Computed values

[r2SCAN meta-GGA] IrSbP (P21/c), +1.5% biaxial strain in the (001) plane (remark: without LO-TO splitting): top optical phonon = 445 cm-1
[optB88-vdW] CuLiH (P4/mmm), keeping the LiPdH lattice: resistivity times mean free path, ρλ (in the basal plane) = 8.849 10⁻¹⁶ Ω m², resistivity times mean free path, ρλ (along c) = 11.43 10⁻¹⁶ Ω m²
[HSE06 hybrid DFT] RuRb4O4 (C2/m), sheared by +1.12% between the [100] and [010] axes (remark: without LO-TO splitting): top optical phonon = 717 cm-1
[r2SCAN meta-GGA] Na3Fr2I2Br3 (C2/m) (remark: doubtful): hole mass (harmonic mean over directions) = 1.604 m_e
[EAM (force field)] Au3Ti2 (C2/m): bulk modulus = 130 GPa
[TASK] Ru3As7P5 (P1): calculated band gap = 1.03 eV
[AM05] Ag4Si (Im-3m): calculated band gap = 0.00 eV
[N12] K2CsBr3 (P-3m1): lowest optical phonon at the zone centre (negative if imaginary) = 39.76 cm⁻¹
[PET-OMAD-S+D3(BJ) (machine-learned potential)] Al4As2PSb (I-4), keeping the Ga4As2PSb lattice: lowest optical phonon at the zone centre (negative if imaginary) = 77.31 cm⁻¹
[GGA-PBEsol] Hg2B (P-3m1) (remark: without LO-TO splitting): top optical phonon = 515 cm-1
[r2SCAN meta-GGA] CuNiCoTa (Pmmm), keeping the TaRuNiCu lattice: lowest optical phonon at the zone centre (negative if imaginary) = 112.1 cm⁻¹
[MGGAC] MnFr2Cl6 (Fm-3m): largest spin moment on one atom = 3.122 μB
[HSE06 hybrid DFT] AuNaK2O (P4/mmm): lattice constant a = 5.389 Å, lattice constant c = 4.503 Å, density = 3.989 g/cm³, mean distance to the nearest neighbour = 2.681 Å
[GFN1-xTB (tight binding)] GeSiC2 (P-6m2), uniaxial [1-100] strain of +0.5% (remark: doubtful: it relaxed to a cell whose proportions differ from the given one's by over 8%): volume = 18.3 Å³/atom
[HISS+SOC] Ti3TaIn2 (P4/mmm), at 10 GPa: volume = 17.1 Å³/atom
[vdW-DF-cx] zinc-blende SiGe (F-43m), sheared by +1.5% between the [001] and [110] axes: energy relative to the unstrained cell = 1.036 meV/atom, shear stress = 1.009 GPa
[r2SCAN meta-GGA] Ni2Ge (P63/mmc), -0.5% biaxial strain in the (11-20) plane: lowest optical phonon at the zone centre (negative if imaginary) = 95.32 cm⁻¹
[MACE-MPA-0 (machine-learned potential)] BaSb2O6 (P4/mmm): bulk modulus = 136 GPa
[GGA-PBEsol] Ta (Im-3m): electron-phonon coupling constant λ = 0.947, electrons' mean free path at 300 K = 3.668 nm; vs experiment: electron–phonon coupling constant 0.68 (tunnelling)
[GGA-PBEsol] K2ZnMgF6 (Fm-3m), keeping the MgZnTl2F6 lattice: lowest optical phonon at the zone centre (negative if imaginary) = 70.06 cm⁻¹, mean electronic relative permittivity = 2.218, long-wavelength refractive index (mean over directions) = 1.489, birefringence (extraordinary less ordinary index) = 0.000
[PET-OMat-S (machine-learned potential)] AgK2RbO2 (I4/mmm) (remark: without LO-TO splitting): top optical phonon = 492 cm-1
[GGA-PBEsol] Sn6STe5 (P-3m1), pressurized to 2 GPa (remark: without LO-TO splitting): top optical phonon = 192 cm-1
[r2SCAN meta-GGA] ZnZr2ScN (P4/mmm): volume = 17.2 Å³/atom
[PET-OMat-S (machine-learned potential)] GaMg2AgTe4 (I-42m) (remark: without LO-TO splitting): top optical phonon = 250 cm-1